SCAN+rVV10 run on InBaP [#129] finished: average DOS within approximately ±0.4 eV of the Fermi level = 0.290 states/eV per atom
HSE06 run on Hf4Ru7Ge6 [Im-3m], neutral Ru vacancy (12-fold site), 34-atom cell finished: average DOS within approximately ±0.4 eV of the Fermi level = 0.350 states/eV per atom
PBEsol run on CuZrGe [#139], silicon substitutional on germanium, 1 in 10 finished: average DOS within approximately ±0.4 eV of the Fermi level = 0.341 states/eV per atom
r2SCAN run on Pd3VHfTe10 [#1] finished: average DOS within approximately ±0.4 eV of the Fermi level = 0.433 states/eV per atom, spin polarization near EF = 12.37 %, largest single-site spin moment (m_max) = 1.519 Bohr magnetons
SG4 run on Au8Ag3Ga2 [Cmmm], neutral Ag-on-Au antisite (9-fold site), 26-atom cell finished: average DOS within approximately ±0.4 eV of the Fermi level = 0.309 states/eV per atom
HSE06 run on ZrSc3 [#12], neutral interstitial nitrogen atom, 32-atom cell finished: average DOS within approximately ±0.4 eV of the Fermi level = 1.124 states/eV per atom
HSE06 run on PdTa [#129], bismuth substitutional on palladium, 1 in 16 finished: average DOS within approximately ±0.4 eV of the Fermi level = 0.485 states/eV per atom
PBEsol run on Sc6PtTe2 [P31m], neutral N interstitial, 27-atom cell finished: average DOS within approximately ±0.4 eV of the Fermi level = 0.937 states/eV per atom
PBEsol run on Rh5VMg2B2 [#127], titanium substitutional on vanadium, 1 in 4 finished: average DOS within approximately ±0.4 eV of the Fermi level = 0.368 states/eV per atom, spin polarization near EF = 8.18 %, largest single-site spin moment (m_max) = 0.414 Bohr magnetons
PBEsol run on Ag4Pt7 [#12] finished: average DOS within approximately ±0.4 eV of the Fermi level = 0.769 states/eV per atom
SG4 run on Zr4FeNi [I422] finished: average DOS within approximately ±0.4 eV of the Fermi level = 1.156 states/eV per atom
r2SCAN run on Cu3AsS4 [#215], tantalum substitutional on arsenic, 1 in 4 (remark: doubtful: the average over energy may be far from the value at the Fermi level itself, and can even change the other way) finished: average DOS within approximately ±0.4 eV of the Fermi level = 0.337 states/eV per atom
PBEsol run on MoTa3N2 [#156], sulfur substitutional on nitrogen (next to 6 Ta), 1 in 8 finished: average DOS within approximately ±0.4 eV of the Fermi level = 0.555 states/eV per atom
LDA run on Heusler Co2FeGe, magnesium substitutional on cobalt, 6.25% Mg finished: average DOS within approximately ±0.4 eV of the Fermi level = 1.211 states/eV per atom, spin polarization near EF = -64.64 %, net magnetic moment of the simulation cell (spin only) = 38.34 Bohr magnetons, largest single-site spin moment (m_max) = 2.588 Bohr magnetons
r2SCAN+rVV10 run on antiperovskite InLa3N [#221] finished: average DOS within approximately ±0.4 eV of the Fermi level = 0.481 states/eV per atom
PBEsol run on AlTa3B8 [#191], chlorine substitutional on boron (site 1 of 2), 4.17% Cl finished: average DOS within approximately ±0.4 eV of the Fermi level = 0.207 states/eV per atom
PBEsol run on Mo3W2Nb4 [#164], hafnium substitutional on niobium (14-fold site), 1 in 16 (remark: doubtful: the average over energy may be far from the value at the Fermi level itself, and can even change the other way) finished: average DOS within approximately ±0.4 eV of the Fermi level = 0.601 states/eV per atom
HSE12 run on Ca2N [R-3m], P substituting for N, 1 in 16 finished: average DOS within approximately ±0.4 eV of the Fermi level = 0.211 states/eV per atom
TM run on Zr3S4Te2 [P3m1], neutral S vacancy (site 2 of 4), 36-atom cell finished: average DOS within approximately ±0.4 eV of the Fermi level = 0.351 states/eV per atom
PBEsol run on Mn5Si3-type pentatitanium trisilicide, cobalt substitutional on silicon, 1 in 12 finished: average DOS within approximately ±0.4 eV of the Fermi level = 0.797 states/eV per atom
SG4 run on VTi2Zr2N5 [#107], neutral nitrogen vacancy defect (next to 2 Ti and 4 Zr), 50-atom cell finished: average DOS within approximately ±0.4 eV of the Fermi level = 0.461 states/eV per atom
rVV10 run on W3Ta2S9Se [#160], neutral sulfur vacancy defect (site 5 of 9), 45-atom cell finished: average DOS within approximately ±0.4 eV of the Fermi level = 0.266 states/eV per atom
rev-vdW-DF2 run on MoV2Se6 [#2], tungsten substitutional on molybdenum, 1 in 4 finished: average DOS within approximately ±0.4 eV of the Fermi level = 0.455 states/eV per atom
r2SCAN run on Ag3GeS4 [#31], neutral germanium vacancy defect, 32-atom cell finished: average DOS within approximately ±0.4 eV of the Fermi level = 0.460 states/eV per atom
r2SCAN+SOC run on V4GeSiN2 [P-6m2] finished: average DOS within approximately ±0.4 eV of the Fermi level = 0.741 states/eV per atom
MS-PBEl run on ScNi6P4 [P-6m2] finished: average DOS within approximately ±0.4 eV of the Fermi level = 0.471 states/eV per atom
PBEsol run on Pd2Sc2Ge [#15], gold substitutional on palladium, 1 in 12 finished: average DOS within approximately ±0.4 eV of the Fermi level = 0.574 states/eV per atom
MGGAC run on Cu2YO4 [#88] finished: average DOS within approximately ±0.4 eV of the Fermi level = 0.216 states/eV per atom, spin polarization near EF = 98.55 %, largest single-site spin moment (m_max) = 0.370 Bohr magnetons
r2SCAN+rVV10 run on PbNb8 [#139] finished: average DOS within approximately ±0.4 eV of the Fermi level = 0.997 states/eV per atom
r2SCAN run on CdAl15In12Mg4Sr8 [#119] finished: average DOS within approximately ±0.4 eV of the Fermi level = 0.248 states/eV per atom
HSEsol run on In8RhSc2 [#123] finished: average DOS within approximately ±0.4 eV of the Fermi level = 0.323 states/eV per atom
PBEsol run on ordered Mn3Si0.5Ge0.5C [#121] (remark: doubtful) finished: average DOS within approximately ±0.4 eV of the Fermi level = 0.671 states/eV per atom, spin polarization near EF = 0.64 %, largest single-site spin moment (m_max) = 1.507 Bohr magnetons, Mn3GeC–Mn3SiC mixing energy (I4/mcm endmembers as reference) = 2.234 meV atom⁻¹